## isolated slab with 6 metal-atom layers built from bulk ferroelectric Pca21 HfO₂ in the (100) orientation, top and bottom surfaces each with 2 adsorbed NH₃ per 25 Å² cell, polar direction c
r²SCAN on r²SCAN+rVV10 geometries results
remark: not checked against measurements; it may have no barrier to the lower form; only metastable
surface energy σ (mean of both faces, relative to the crystal and free NH3 at 0 K): 0.60 J/m^2
E_rel w.r.t. monoclinic P21/c bulk and NH₃(g) at 0 K: 220.1 meV per cation
binding energy per adsorbed NH₃ relative to the pristine film (negative for favorable binding): -0.866 eV